Task: estimate the HSE06 with spin-orbit coupling result for Rb2NiAs2 (Cmcm).
Answer: excess of the least direct gap over the band gap by HSE06 with spin-orbit coupling 0.04 eV and narrowing of HSE06's band gap by spin-orbit coupling 0.00 eV